Calculated properties

Task: estimate the r²SCAN result for an O atom (bonded to 3 In and 1 Zn; 2.88 Å from the defect) at interstitial H (charge -1; as H on metal; nearest metals In at 1.8 Å, In at 2.0 Å, Zn at 3.0 Å, Zn at 3.0 Å and Zn at 3.2 Å) in amorphous oxide with a metal composition of In:Ga:Zn = 1:1:4 (remark: such values missed their lab check; a learned potential made the glass; usually not the lowest form at this charge; includes a lasting rearrangement of the glass).
Answer: ¹⁷O quadrupole coupling C_Q (eQV_zz/h) 2.33 MHz and asymmetry parameter of the nuclear quadrupole interaction 0.31

Task: estimate the r2SCAN+rVV10 result for a single Au atom adsorbed on Ag(111) (unreacted with the surface) (remark: this method missed its lab check).
Answer: energy gain on adsorption of an isolated atom, E(slab) + E(free atom) − E(adatom/slab) 3.10 eV

Q: What does r2SCAN+rVV10 give for tricarbonyl(trimethylenemethane)ruthenium adsorbed on a full inhibitor layer of aniline (bound by aniline → aniline*; 1.8 per nm²) on pristine Pt(111) (1.67 nm² cell) (remark: not checked against measurements; it binds more strongly between the inhibitors)?
A: The E_ads of the molecule (negative = bound) is -0.76 eV.

Q: What does PBEsol ΔSCF on r2SCAN geometries give for an added O atom (bonded to 2 Ti at 1.94 to 2.03 Å and 1 Hf at 1.99 Å; 1.7 Å into the monoclinic HfO2(010) from the electrode's outer plane) at interstitial O (1.7 Å into the monoclinic HfO2(010) from the electrode's outer plane) in a stack of TiN(001)/m-HfO2(010)/TiN(001) (+3.7 O/nm²) (remark: atoms' shifts narrowly missed their lab check; one small model of the interface; includes a wider rearrangement of the stack; the shift's zero is unsure by a few tenths of an eV)?
A: The BE(O 1s) − mean BE(O 1s in defect-free monoclinic HfO2(010), 3–5.5 Å from the metal) is -0.76 eV, the frozen-orbital (initial-state) contribution to the O 1s BE shift relative to the mean line of defect-free monoclinic HfO2(010) at 3–5.5 Å from the metal is -0.04 eV and the total minus initial-state O 1s binding-energy shift, both referenced to the average 3–5.5 Å from the metal in monoclinic HfO2(010) without the defect is -0.72 eV.

Q: What does transition-state theory on PBE0-D3(BJ) on r2SCAN+rVV10 geometries give for one HCl molecule in P-doped silica glass (PSG, atomic P/Si = 1/8, Si32P4O74 supercell) (remark: not checked against measurements; the glass is a bond-switching model; may hold only below about 10^5 Pa; for the intact gas, which may also react with the glass; uncertain by an order of magnitude or more; a real film may be far more permeable; in some cells a lower path may be missing)?
A: The log10 P (P in mol m⁻¹ s⁻¹ Pa⁻¹, dilute gas, 25 °C, median of 5 cells) is -35.1.

Task: estimate the PBE0-D3(BJ)//ωB97X-D3(BJ) result for gaseous SbH2(NH2) (name: amidodihydridoantimony) (remark: not checked against measurements).
Answer: ionization energy without geometry relaxation 9.42 eV and adiabatic ionization energy (AIE) 8.45 eV

Q: What does B2GP-PLYP-D3(BJ)//ωB97X-D3(BJ) give for the gas-phase ion-pair formation e⁻ + GeMeCl3 → GeCl3⁻ + CH3⁺ + e⁻ (remark: not checked against measurements)?
A: The thermochemical threshold at 0 K is 9.30 eV.

Q: What does TASK give for an O vacancy close to the o-Hf0.5Zr0.5O2(100)/a-SiO2 heterointerface (0.7 Å into the orthorhombic Hf0.5Zr0.5O2 from interface 1, at a site bonded to 1 Hf + 1 Zr) (remark: one site in one model; the same calculation in HSE06 missed its lab check)?
A: The effective U for charge state +1 is 0.57 eV.